Simulation summary

Crystal, Space group, Functional, Result
AlCuY2, P4/mmm, r²SCAN, ε2^inter(3 eV) 13; ε2^inter(5 eV) 7.0
Ga2ZnBa3, Cmmm, r²SCAN, ε2^inter(3 eV) 3.7; ε2^inter(5 eV) 3.4
ScAu6Si2, P4/mmm, r²SCAN, ε2^inter(0.5 eV) 101; ε2^inter(0.75 eV) 44; ε2^inter(1 eV) 36; ε2^inter(1.25 eV) 27; ε2^inter(1.5 eV) 21; ε2^inter(2 eV) 16
Rh5GeB2, Immm, r²SCAN, ε2^inter(3 eV) 15; ε2^inter(5 eV) 10
AlCu4Sr2Si3, P-4m2, r²SCAN, ε2^inter(0.5 eV) 48; ε2^inter(0.75 eV) 28; ε2^inter(1 eV) 16; ε2^inter(1.25 eV) 16; ε2^inter(1.5 eV) 14; ε2^inter(2 eV) 11
Ta5Ti5P6, Amm2, r²SCAN, ε2^inter(3 eV) 18; ε2^inter(5 eV) 11
Hf2PdGa, P4/mmm, r²SCAN, ε2^inter(3 eV) 14; ε2^inter(5 eV) 9.0
Rh5Pt3, P4/mmm, r²SCAN, ε2^inter(3 eV) 14; ε2^inter(5 eV) 4.2
ScY, Pmma, r²SCAN, ε2^inter(3 eV) 9.0; ε2^inter(5 eV) 4.5
Sn2Pt3Sr, P6/mmm, r²SCAN, ε2^inter(3 eV) 6.8; ε2^inter(5 eV) 6.9
Ag3PtCa4, Pm, r²SCAN, ε2^inter(0.5 eV) 58; ε2^inter(0.75 eV) 38; ε2^inter(1 eV) 27; ε2^inter(1.25 eV) 20; ε2^inter(1.5 eV) 16; ε2^inter(2 eV) 11
In3Zn4MgBa2, P-4m2, r²SCAN, ε2^inter(3 eV) 12; ε2^inter(5 eV) 4.1
Ag3YLa, Cmcm, r²SCAN, ε2^inter(3 eV) 5.4; ε2^inter(5 eV) 5.3
CoY3Ge7, Amm2, r²SCAN, ε2^inter(0.5 eV) 81; ε2^inter(0.75 eV) 50; ε2^inter(1 eV) 39; ε2^inter(1.25 eV) 34; ε2^inter(1.5 eV) 30; ε2^inter(2 eV) 26
CaMgIrSn, Cmc21, r²SCAN, ε2^inter(3 eV) 10; ε2^inter(5 eV) 5.8
Al5RhV, P4/mmm, r²SCAN, ε2^inter(3 eV) 15; ε2^inter(5 eV) 11